[r2SCAN+rVV10] CuIn5Se4S4 in P-42m: in-plane (ab) hole effective mass = 3.2 m₀, effective mass of holes in the c direction = 4.8 m₀
[DFT-r2SCAN] Sr4NF5 in Immm: mh* (∥ a) = 2.0 m₀
[DFT-r2SCAN] Na3Rh2PuS6 in C2/m: hole eff. mass (b direction) = 2.6 m₀, mh* (∥ a) = 3.2 m₀, hole effective mass perpendicular to the ab plane = 46 m₀
[r2SCAN+rVV10] C8H7Co2O6P in Cc: effective mass of holes in the c direction = 2.8 m₀
[r2SCAN+rVV10] C21H34O4SSi in P1: hole effective mass mh* at 10° from the b* axis = 2.8 m₀, hole effective mass at 11° from the a axis = 16 m₀
[DFT-r2SCAN] CsRb2OsO4 in I-4m2: in-plane (ab) hole effective mass = 27 m₀, effective mass of holes in the c direction = 30 m₀
[DFT-r2SCAN] BaTiGe3O9 in P-6c2: in-plane (ab) hole effective mass = 10 m₀, effective mass of holes in the c direction = 1.7 m₀
[r2SCAN+rVV10] TlMnSbS3 in P21/m: hole effective mass at 3° from the c* axis = 0.65 m₀, hole eff. mass (b direction) = 1.5 m₀, hole effective mass at 3° from the a axis = 11 m₀